Calculated properties

HSE03 predicts that a HgZn2Se3(010) slab (Cc, No. 9) (6.2 Å thin film) has an EA of 3.88 eV.
DFT-HSE06 gives a Hf5Zn3(110) slab (P4/mmm, No. 123) (4.5 Å thin film) an electron work function of 4.19 eV.
HSEsol predicts that a (010) film of Al2Si2O7 (film thickness ~12 Å, plane indexed on the ordered lattice, Ga replacing the outermost Al atoms) has an EA of 2.85 eV.
DFT-r2SCAN predicts that a neutral Mg vacancy (next to 6 Mg, 4 Pt and 2 Zr) in Mg3ZrPt2 (Pmc21, No. 26) (24 atoms/cell) has a density of states N(E) averaged over approximately EF ± 0.4 eV of 0.504 states/eV per atom.
HSEsol gives a ZrGe2O6(10-10) slab (P-31m, No. 162) (12.7 Å thin film) an ionisation energy of 8.30 eV.
DFT-HSE06 predicts that a Pb3SnS4(010) slab (P21/m, No. 11) (4.1 Å thin film) has a calculated minimum vertical band gap of 2.331 eV.
MACE-MPA-0 (machine-learned potential) predicts that AlInV2O8 (C2/m, No. 12) has a G_VRH of 50.14 GPa, a Young's modulus (Voigt–Reuss–Hill average) of 126.3 GPa, a highest Γ-point phonon frequency of the simulation cell of 907.9 cm-1, a ΔE_mix vs. Cmcm InVO4 and Cmcm AlVO4 of 0.834 meV atom⁻¹, an isotropic Poisson ratio (VRH) of 0.260 and a polycrystalline longitudinal sound velocity of 6.216 km s⁻¹.
DFT-r2SCAN predicts that RuCo5Cu2 (P-6m2, No. 187) has a density of states N(E) averaged over approximately EF ± 0.4 eV of 0.815 states/eV per atom, a spin polarisation in the vicinity of the Fermi level of -46.27 % and a maximum local spin moment of 1.923 μ_B.